First-principles data

crystal; space group; functional; volume [A^3/atom]
ZrTi4N4; I4/m; r2SCAN; 11.1
Cu1 Gd1 La1 O6 Ti1; P21/m, No. 11; r²SCAN+U; 12.1
Mg4 N4 Si1; P21/m, No. 11; r2SCAN; 11.3
B6 Mg1 Sc1 Ti1; P6/mmm, No. 191; r2SCAN; 9.3